Computed values

Compound	Space group	System	Functional	Result
(110) monoclinic As₂SeS₂ surface	P2₁/c, monoclinic	half a plane of S termination above As, half a plane of S, As, S, As, half a plane of S and Se	r²SCAN+rVV10	surface relaxation Δz of the outer S atoms (relative to the slab center, outward positive) -0.07 Å
(112̄0) rhombohedral CdIn₄As₄Se surface	R3m, rhombohedral	CdIn₄As₄Se termination above CdIn₄As₄Se	r²SCAN+rVV10	surface relaxation Δz of the outer In atoms (relative to the slab center, outward positive) -0.48 Å; surface relaxation Δz of the outer Cd atoms (relative to the slab center, outward positive) -0.48 Å; surface relaxation Δz of the outer Se atoms (relative to the slab center, outward positive) 0.15 Å; surface relaxation Δz of the outer As atoms (relative to the slab center, outward positive) 0.28 Å